DFT results

* amorphous InGaZnO4 (cooled at 3 K/ps), Ga atom (bonded to 4 O; 2.94 Å from the defect) at interstitial H (charge +1; as a hydroxyl; nearest metals Zn at 2.4 Å, In at 2.6 Å, In at 2.7 Å, In at 2.8 Å and In at 2.8 Å): LAK on r2SCAN geometries (remark: such values missed their lab check; a learned potential made the glass) ⁷¹Ga quadrupolar coupling constant C_Q -9.9 MHz